With r2SCAN+rVV10, we obtain for AgSc₂O₂(PO₄) (space group P1̄) a V/N of 11.8 Å³/atom.
Calculations on PtCu₂P₂ (space group Cmmm) with r2SCAN+rVV10 yield a V/N of 16.2 Å³/atom.
Calculations on CsK₂Si₂NH₄F₂₀ (space group P1) with DFT (r2SCAN) yield a V/N of 15.0 Å³/atom.
With r2SCAN+rVV10, we obtain for Y₃RuSb₆ (space group P2₁) a V/N of 26.7 Å³/atom.
With DFT (r2SCAN), we obtain for Al₃C₂N (space group P6̄m2) a V/N of 11.3 Å³/atom.
Calculations on CaNiB (space group P4/nmm) (no spin) with DFT (r2SCAN) yield a V/N of 16.8 Å³/atom.
With DFT (r2SCAN), we obtain for Ti₃MnFe₂C (space group Fd3̄m) a V/N of 12.8 Å³/atom.
With r2SCAN+rVV10, we obtain for Cu₃PdSbSe₅ (space group P2₁2₁2₁) a V/N of 21.4 Å³/atom.